First-principles data

Task: estimate the r²SCAN+rVV10 result for a free-standing (100) slab of monoclinic (P21/c) HfO2 with 6 cation layers (with 1 × (O replaced by 2 F) on each face per 27 Å² cell) (remark: not checked against measurements).
Answer: in-plane surface stress τ in the direction of the 5.18 Å cell vector (positive in tension) 0.73 N/m, surface stress component perpendicular to the 5.18 Å axis (positive in tension) 0.63 N/m and abs. shear surface stress (along the 5.18 Å cell axis) 0.00 N/m